Simulation summary

rhombohedral potassium zirconium telluride (KZrTe2) (R3m) was studied in r2SCAN+rVV10, where its density equals 5.20 g/cm³ and its cohesive energy equals 4.15 eV/atom.